Calculated properties

r²SCAN run on WAl5 (space group P6322), Re dopant on a W site, 12.5% Re doping finished: density of states N(E) averaged over approximately EF ± 0.4 eV = 0.193 states/eV per atom
PBEsol run on TaNbVC2 (space group R3m) finished: density of states N(E) averaged over approximately EF ± 0.4 eV = 0.476 states/eV per atom